Computed values

Within DD-r2SCANH, triclinic BiAs7O12 (space group P1) is found to have a calculated bandgap of 4.29 eV.
trigonal ZnCd3S3Te (space group P3m1) (+1% uniaxial strain parallel to [11-20]) was studied in HSE06, where its calculated bandgap equals 0.62 eV.
Within GW (G₀W₀@r2SCAN), rhombohedral ZnCd3S4 (space group R-3m) (at 4 GPa) is found to have a calculated bandgap of 1.08 eV.
Within TM, orthorhombic RuInO3 (space group Pnma) (same cell size and shape as YRuO3) is found to have a calculated bandgap of 0.00 eV.